| Crystal | Case | Functional | Remark | log10 of the net rate per site in s⁻¹ at 150 °C, ignoring competing reactions | log10 of the net rate per site in s⁻¹ at 250 °C, ignoring competing reactions | log10 of the net rate per site in s⁻¹ at 350 °C, ignoring competing reactions |
|---|---|---|---|---|---|---|
| dehydrated surface of amorphous SiO2 bearing strained, exposed Si centers and 1.4 free OH groups per square nanometer | reaction O-H* + Hf(NMe2)4 → O-Hf(NMe2)3* + HNMe2 (Hf(NMe2)4 = tetrakis(dimethylamido)hafnium) at a full inhibitor layer of butanethiol (bound by BuSH → C4H9S* + H*; 0.7 per nm²), 1.45 nm² cell, gas at 10 Pa | transition-state theory on HSE06-D3(BJ)//r²SCAN+rVV10 | not checked against measurements; from a constrained structure, not a true saddle; one patch of a glass that a learned potential made; the slab has a lower form; with estimated vibrations | 0.0 | 1.5 | 0.1 |